We ran DFT (r2SCAN) on (111) cleavage through a layer of substitutional V on Ir sites in cubic Ir (Fm-3m, no. 225) (1 V per 4 primitive in-plane unit cells (planar density 3.91 × 10¹⁴ cm⁻²), electrically neutral cell, fracture plane between layers initially 2.22 Å apart) (remark: this method missed its lab check) and found that its E_seg per V atom (bulk → relaxed cleavage surface, negative values weaken cohesion) is 0.55 eV and its relaxed (W_sep − W_sep,pure)/W_sep,pure is 6.8 %.